{"compound": "Cs2Li2CrSe4", "space_group": "Ibam, #72", "method": "r2SCAN+rVV10", "formation energy [eV/atom]": -1.21}
{"compound": "chromous oxide", "space_group": "P4_2/mmc, #131", "method": "r2SCAN", "density [g/cm³]": 4.90, "energy above competing phases [meV/atom]": 81, "cohesive energy [eV/atom]": 5.11}
{"compound": "Rb2AuI", "space_group": "Fm-3m, #225", "method": "r2SCAN", "net magnetic moment [μB/atom]": 0.00}
{"compound": "KLaTc2O6", "space_group": "Pmma, #51", "method": "r2SCAN", "density [g/cm³]": 6.29, "cohesive energy [eV/atom]": 5.75}